DFT results

Q: What does optB88-vdW//rev-vdW-DF2 give for the reaction C2H5* → C2H4* + H* on Si-terminated C54-TiSi2(111) (remark: the same calculation in rev-vdW-DF2 missed its lab check)?
A: The activation barrier from the adsorbed reactant is 1.39 eV.

Q: What does r2SCAN+rVV10//rev-vdW-DF2 give for the reaction H2* → 2 H* on Mo(110) precovered with 10.7 F per nm² (1.12 nm² cell) (remark: the same calculation in rev-vdW-DF2 missed its lab check on clean surfaces' barriers; an adsorbed state may be short-lived; the layer has a lower arrangement that the search missed)?
A: The activation barrier from the adsorbed reactant is 0.16 eV.

Q: What does RPBE//rev-vdW-DF2 give for the reaction CHCHO* → HCO* + CH* on Cu(111)?
A: The activation barrier from the adsorbed reactant is 1.92 eV.

Q: What does optB88-vdW//rev-vdW-DF2 give for CH3NC(CH)O* dissociation to CH3NC(C)O* + H* at the (10-11) surface of ruthenium (remark: the same calculation in rev-vdW-DF2 missed its lab check)?
A: The activation barrier from the adsorbed reactant is 0.68 eV.

Q: What does optB88-vdW//rev-vdW-DF2 give for the reaction Co(tmeda)Cl* → CoCl* + tmeda* on Al/Co-terminated CoAl(110) (tmeda: tetramethylethylenediamine) (remark: the same calculation in rev-vdW-DF2 missed its lab check; only an estimate, as no saddle converged)?
A: The activation barrier from the adsorbed reactant is 0.63 eV.

Task: estimate the r2SCAN+rVV10//rev-vdW-DF2 result for the reaction Ta((CH3)3CN)(CH3NCH2)(N(CH3)2)2* → Ta((CH3)3CN)(N(CH3)2)2* + CH3NCH2* on Si-terminated TaSi2(10-12) (remark: the same calculation in rev-vdW-DF2 missed its lab check).
Answer: activation barrier from the adsorbed reactant 0.89 eV

Task: estimate the optB88-vdW//rev-vdW-DF2 result for the reaction P2* → 2 P* on Si-terminated tetragonal WSi2(112) (remark: the same calculation in rev-vdW-DF2 missed its lab check; the surface itself rearranges).
Answer: activation barrier from the adsorbed reactant 0.37 eV

Q: What does rev-vdW-DF2 give for the reaction AlH* → Al* + H* on Co(0001) (remark: this method missed its lab check; the saddle is mainly another motion than the bond's breaking)?
A: The activation barrier from the adsorbed reactant is 0.65 eV.